First-principles data

formula, functional, result, lab value
spinel-type K2Zn(CN)4, DFT-HSE06, formation energy -0.1 eV per atom, formation enthalpy = -100 kJ/mol (298 K)
akermanite Ca2MgSi2O7, r2SCAN+D3, lattice constant a 7.790 Å; lattice constant c 4.961 Å, "a = 7.835, c = 5.009 Å (akermanite)"